Crystal, Symmetry, Case, Functional, Remark, Result
Co3Si, "Fm-3m, no. 225", "double counting: fixed, kelvin: 600", PBEsol+DMFT at 600 K with a fixed double counting, -, relative DMFT spectral weight of the magnetic ions at the poorer gap edge (taken as 0 for no gap or a gap set by a wide band) 0.0 %; site-averaged persistent magnetic moment μ_Co in DMFT 0.8 Bohr magnetons
Be2U4C3, "R-3m, no. 166", -, r2SCAN, the magnetic order is undecided, total magnetic moment per atom 0.17 μ_B/atom
Rh2GdGeSi, "P4/mmm, no. 123", -, r2SCAN, -, total magnetic moment per atom 0.01 μ_B/atom
Cs3Au2N3, C2/m, -, an optimally tuned hybrid (PBE-based), -, tuned fraction of short-range exact exchange 44.8 %; spread of the WF selected for tuning 4.58 Å²
Cu3Ir4O12, Im-3, -, r2SCAN, -, ΔE_f -0.79 eV atom⁻¹
ordered ZrBr1.5Cl0.5, "Pm, no. 6", -, r²SCAN+rVV10, -, ΔE vs. competing phases 24 meV atom⁻¹
Bi2SeS2, "R3m, no. 160", -, r²SCAN+D4, -, atomic volume 27.6 Å³ per atom
CoF3, C2/c, element: Co, r²SCAN+U+V (U and V by linear response), -, maximum local magnetic moment (r2SCAN+U+V) 3.15 Bohr magnetons